Simulation summary

We ran DFT-r2SCAN on Ti5Zn2C3 [R-3m, rhombohedral] and found that its wavelength of the reflectance dip is 550 nm and its reflectance at the dip is 38 %.
When MgRu2Si [Fm-3m, cubic] is calculated with DFT-r2SCAN, the calculated band-gap energy is 0.00 eV.
When Y2Pd4ZnGe3 [P-4m2] is calculated with DFT-r2SCAN, the elastic shear modulus is 33.6 GPa, the Young's modulus of elasticity is 92.6 GPa, the Poisson's ratio is 0.38, the density ρ is 8.11 g/cm³, the inverse volume compressibility is 125 GPa and the universal anisotropy index A^U is 0.45.
We ran DFT-HSE06 on C30H30Gd2N2O16 [P-1, triclinic] and found that its calculated band-gap energy is 4.42 eV.
We ran r2SCAN+rVV10 shifted to the HSE06 gap on CoAl2Se4 [R-3m, rhombohedral] and found that its refractive index extrapolated to infinite wavelength is 2.47, its electronic dielectric constant is 6.11, its index of refraction at 589 nm is 2.67, its zero-frequency electronic birefringence Δn(0) is 0.044, its 589 nm birefringence is 0.107 and its direct absorption onset at α = 1 μm⁻¹ is 2.36 eV.
When Zn2SnGeN4 [I-4, tetragonal] is calculated with DFT-r2SCAN, the principal EFG component V_zz at the N site is -3.06 ×10²¹ V/m², the electric field gradient asymmetry η at the nitrogen nucleus is 0.98, the absolute value of eQV_zz/h at the nitrogen nucleus is 1.51 MHz and the highest-frequency N NQR line is 1.50 MHz.
We ran DFT-r2SCAN on Sc3InP [Pm-3m, cubic] and found that its volume-normalized absorption cross section of a small nanosphere in water (400–700 nm) is 16 μm²/μm³ and its volume-normalized absorption cross section of a small nanosphere in water (700–1350 nm) is 3.2 μm²/μm³.
When PdCrTiO6 [P4_2nm, tetragonal] is calculated with DFT-r2SCAN, the ab-plane hole mass is 2.1 m₀ and the m*_h,∥c is 2.7 m₀.
We ran DFT-r2SCAN on YAlSn2 [P4/mmm, tetragonal] and found that its formation energy is -0.38 eV/atom.
When La2AlGe3 [Imm2] is calculated with DFT-r2SCAN, the average atomic basin volume of lanthanum from Bader analysis is 24.0 Å3, the average atomic basin volume of aluminum from Bader analysis is 15.1 Å3 and the average atomic basin volume of germanium from Bader analysis is 26.8 Å3.
We ran r2SCAN+rVV10 on Fr2NbAtBr5 [I4mm] and found that its effective mass of electrons is 2.20 m₀.
We ran DFT-r2SCAN on Sc2PtGa [P21/m] and found that its elastic shear modulus is 41.5 GPa, its Young's modulus of elasticity is 108 GPa, its Poisson's ratio is 0.31, its density ρ is 7.85 g/cm³, its inverse volume compressibility is 81.1 GPa and its universal anisotropy index A^U is 3.6.
We ran r2SCAN + SOC on RbKCl2F2 [I4mm, tetragonal] and found that its spin splitting ΔE_VB is 0.00 meV and its spin-orbit-induced spin splitting in the conduction band is 0.00 meV.
When Hf6NiAs2 [P-62m] is calculated with DFT-r2SCAN, the interband part of Im ε(ω) at a photon energy of 3 eV is 14 and the interband part of Im ε(ω) at a photon energy of 5 eV is 12.
When Cu2MoO5 [C2/m, monoclinic] is calculated with DFT-r2SCAN, the closest Mo–O contact distance is 1.74 Å and the closest Cu–O contact distance is 1.89 Å.
When Cs2Ac2Ti3O10 [I4/mmm, tetragonal] is calculated with r2SCAN shifted to the HSE06 gap, the refractive index extrapolated to infinite wavelength is 2.09, the electronic dielectric constant is 4.39, the index of refraction at 589 nm is 2.15, the zero-frequency electronic birefringence Δn(0) is 0.048, the 589 nm birefringence is 0.046 and the Abbe's number is 27.
We ran DFT-r2SCAN on Pt2TiAl [I4/mmm, tetragonal] and found that its wavelength of the reflectance dip is 500 nm and its reflectance at the dip is 45 %.
When Sc3FeRu4 [P4/mmm] is calculated with DFT-r2SCAN, the largest sphere-integrated spin magnetisation is 3.25 Bohr magnetons.
When MgPd8Te2 [C2/m] is calculated with DFT-r2SCAN, the elastic shear modulus is 30.6 GPa, the Young's modulus of elasticity is 83.9 GPa, the Poisson's ratio is 0.37, the density ρ is 10.1 g/cm³, the inverse volume compressibility is 97.6 GPa and the universal anisotropy index A^U is 1.6.
When CuZn2F6 [Pnnm, orthorhombic] is calculated with r2SCAN+U, the cell volume per atom is 12.1 Å^3/atom.
When LiTlSr2Br6 [R3, rhombohedral] is calculated with r2SCAN+rVV10, the average atomic basin volume of lithium from Bader analysis is 4.2 Å3, the average atomic basin volume of thallium from Bader analysis is 32.5 Å3, the average atomic basin volume of strontium from Bader analysis is 19.8 Å3 and the average atomic basin volume of bromine from Bader analysis is 43.1 Å3.
When Sc5Pt2Te2 [Cmce, orthorhombic] is calculated with DFT-r2SCAN, the closest Sc–Pt contact distance is 2.73 Å and the closest Sc–Te contact distance is 3.02 Å.
When HfZn16 [Cmcm, orthorhombic] is calculated with DFT-r2SCAN, the Zn–Zn nearest-neighbor distance is 2.48 Å and the closest Hf–Zn contact distance is 2.79 Å.
When CsPb2MnCl8 [P-1] is calculated with r2SCAN+U+rVV10, the calculated band-gap energy is 1.04 eV.